Computed values

## (001)-oriented tetragonal NaHf$_{2}$Ta$_{4}$Bi$_{2}$ surface [No. 139]
PET-MAD, on structures that it relaxed and DFT didn't results
remark: on (001), next to Hf and Ta
dissociative adsorption energy of H$_{2}$ with fragments on neighboring sites, relaxed and evaluated with a machine-learned potential: 0.11 eV